First-principles data

r2SCAN predicts that the iridium gallium phosphide Ir3Ga3P4 [Im-3m] has a net magnetic moment of 0.00 μB per atom.
r2SCAN predicts that NaAl2TaN4 [R-3m] has a net magnetic moment of 0.00 μB per atom.
r²SCAN+rVV10 gives SbAsSe3 [C2] a net magnetic moment of 0.00 μB per atom.
r²SCAN+rVV10 gives InSb2O6 [P-31m] a net magnetic moment of 0.00 μB per atom.
r2SCAN predicts that Nb3Bi [Pm-3n] has a net magnetic moment of 0.00 μB per atom.
r2SCAN gives the titanium tantalum vanadium carbide TiTa14V3C9 [P3] a net magnetic moment of 0.00 μB per atom.
HSE06 gives ZnBe2O3 [I-4m2] a net magnetic moment of 0.00 μB per atom.
rev-vdW-DF2 predicts that (NO)(SO2)(BF4) [P1] has a net magnetic moment of 0.00 μB per atom.
PBEsol predicts that Co3GeSi5 [P3m1] has a net magnetic moment of 0.00 μB per atom.
r2SCAN predicts that MgGeAs2 [Pna2_1] has a net magnetic moment of 0.00 μB per atom.
r2SCAN predicts that the magnesium scandium sulfide MgSc7S8 [Fm-3m] has a net magnetic moment of 0.00 μB per atom.
r2SCAN predicts that Ba2Au3Zn intermetallic [Fmmm] has a net magnetic moment of 0.00 μB per atom.